Simulation summary

SiH2CH3 on Ni/Si-terminated NiSi(111) + 1.9 Me-amd/nm² precoverage (1.54 nm² cell, Me-amd: N,N'-dimethylacetamidinate) was studied in r²SCAN+rVV10//rev-vdW-DF2 (remark: the same calculation in rev-vdW-DF2 missed its lab check on clean surfaces; the layer rearranges into a higher form than its reference, and a lower one may exist; the search may have missed a lower arrangement of the layer), where its formation energy relative to CH4(g), SiH4(g) and H2(g) equals -0.49 eV.
An N atom (in C6H18AlN3; bonded to 2 C and Al, and to Si of the surface) of reacted Al(NMe2)3 (inserted into a surface Ge-Si bond) on Si0.5Ge0.5(100)-(2×1), with one H on each dimer atom (coverage 0.82 per nm²) was studied in PBEsol ΔSCF on r²SCAN+rVV10 geometries (remark: its lab check passed, but had no case like this; one random arrangement of the alloy; other products may be lower), where its N 1s core-level binding energy (CLBE, from the surface's pre-adsorption vacuum level, aligned to one measured peak) equals 404.47 eV.
MoBr adsorbed on Mo(110) precovered with 6.2 Br per nm² (1.12 nm² cell) was studied in RPBE//rev-vdW-DF2 (remark: the same calculation in rev-vdW-DF2 missed its lab check on clean surfaces; an adsorbed state may be short-lived), where its formation energy, ΔE_form, using solid Mo, HBr gas and H2 gas as references equals 0.27 eV and its adsorption energy difference from the bare surface (positive if weaker) equals 0.91 eV.
Mg on Al's site next to S on N's site in wurtzite AlN (space group P63mc) (in its lowest form at each charge) was studied in DD-r²SCAN (remark: not checked against measurements), where its relaxation volume in charge state 0 equals 16.0 Å3, its slope of the defect formation energy versus biaxial strain in the (001) plane (tensile positive) for charge state 0 equals -378 meV/% and its formation energy change per unit tensile strain under [100] uniaxial stress, defect charge 0 equals -135 meV/%.